Q: What does DFT (PBEsol) give for TiMoN in P3m1, #156?
A: The resistivity times mean free path, ρλ (mean over directions) is 11.26 10⁻¹⁶ Ω m², the resistivity times mean free path, ρλ (in the basal plane) is 11.69 10⁻¹⁶ Ω m², the resistivity times mean free path, ρλ (along c) is 10.49 10⁻¹⁶ Ω m², the Poisson's ratio (Hill average) is 0.270, the longitudinal speed of sound in a polycrystal is 7.624 km/s and the transverse speed of sound in a polycrystal is 4.277 km/s.

Q: What does DFT (PBE) give for MoTaSi2 in R-3m, #166?
A: The resistivity times mean free path, ρλ (mean over directions) is 8.050 10⁻¹⁶ Ω m², the resistivity times mean free path, ρλ (in the basal plane) is 8.131 10⁻¹⁶ Ω m², the resistivity times mean free path, ρλ (along c) is 7.893 10⁻¹⁶ Ω m², the Poisson's ratio (Hill average) is 0.388, the longitudinal speed of sound in a polycrystal is 5.111 km/s and the transverse speed of sound in a polycrystal is 2.190 km/s.

Task: estimate the DFT (PBEsol) result for NiPd in R-3m, #166 (same cell size and shape as NiCu).
Answer: resistivity times mean free path, ρλ (mean over directions) 3.918 10⁻¹⁶ Ω m², resistivity times mean free path, ρλ (in the basal plane) 3.808 10⁻¹⁶ Ω m² and resistivity times mean free path, ρλ (along c) 4.159 10⁻¹⁶ Ω m²

Q: What does DFT (PBEsol) give for CaPb3 in Pm-3m, #221 (same cell size and shape as LaPb3)?
A: The resistivity times mean free path, ρλ (mean over directions) is 21.27 10⁻¹⁶ Ω m², the Poisson's ratio (Hill average) is 0.310, the longitudinal speed of sound in a polycrystal is 2.646 km/s, the transverse speed of sound in a polycrystal is 1.388 km/s and the elastic Debye temperature is 150.3 K.